Cl adatom on free-standing monolayer 2H-WSe2 / dielectric-dependent range-separated hybrid r²SCAN / preferred charge state when the Fermi level lies at the middle of the band gap -1 e / highest stable charge state 1 e / most negative thermodynamically stable charge -1 e
an adatom of Ti on free-standing monolayer 2H-MoS2 / rev-vdW-DF2 / preferred charge state when the Fermi level lies at the middle of the band gap 0.00 e